First-principles data

Crystal  System  Theory  Remark  Result
subsurface interstitial O under the Si-terminated MnP-type RhSi(011) surface  axes b < a < c, 1.3 O atoms/nm², most stable site 2.15 to 4.3 Å deep  r²SCAN+rVV10 on rescaled rev-vdW-DF2 geometries  the same calculation in rev-vdW-DF2 missed its lab check on pure metals; a whole plane shifted sideways, so it may depend on the slab's size  absorption energy (O referenced to gas-phase H$_{2}$O − H$_{2}$, negative = exothermic) 2.22 eV; ΔE vs. O(ads) 2.10 eV
interstitial oxygen impurity just beneath the (111) face of rhodium  energetically most favourable site up to 2.15 Å into the slab, at 1.8 O atoms per square nanometre  r²SCAN+rVV10 on rescaled rev-vdW-DF2 geometries  the same calculation in rev-vdW-DF2 missed its lab check on pure metals; the slab may have a lower magnetic state  absorption energy (O referenced to gas-phase H$_{2}$O − H$_{2}$, negative = exothermic) 2.98 eV; ΔE vs. O(ads) 2.85 eV
interstitial nitrogen just below the silicon-terminated (111) surface of NiSi$_{2}$  energetically most favourable site up to 2.58 Å into the slab, at 2.0 N atoms per square nanometre  rev-vdW-DF2  this method missed its lab check on pure metals; a whole plane shifted sideways, so it may depend on the slab's size  energy change on absorbing one nitrogen atom from NH$_{3}$ gas, leaving 3/2 H$_{2}$ in the gas phase (negative if energy is released) 1.79 eV; ΔE vs. N(ads) 0.38 eV
interstitial boron impurity just beneath the (110) face of molybdenum  energetically most favourable site up to 2.15 Å into the slab, at 1.8 B atoms per square nanometre  RPBE on rescaled rev-vdW-DF2 geometries  the same calculation in rev-vdW-DF2 missed its lab check on pure metals  energy change on absorbing one boron atom from BH$_{3}$ gas, leaving 3/2 H$_{2}$ in the gas phase (negative if energy is released) -0.16 eV; ΔE vs. B(ads) 0.57 eV